DFT results

With r²SCAN, we obtain for a Zn atom (bonded to 4 O; 2.53 Å from the defect) at an O vacancy holding two H (charge +2; as one H on metal and a hydroxyl; the missing O was bonded to 2 In and 1 Ga; nearest metals Ga at 1.8 Å, In at 2.1 Å, In at 3.0 Å, Ga at 3.7 Å and Ga at 3.7 Å) in InGaZnO4 in the amorphous state (remark: such values missed their lab check; a learned potential made the glass) a quadrupole coupling C_Q of ⁶⁷Zn of -30.6 MHz and a field-gradient asymmetry η of 0.55.